r2SCAN with HSE06 band edges gives a Mo_Sb center in Ba4Sb6O19 [I23] a 300 K emission peak width (FWHM) for capture of a VBM hole by the 0 charge state of 0.62 eV.

HSE gives a disordered solid solution of CdSe0.932O0.068 [P6_3mc] a computed E_gap of 1.3 eV.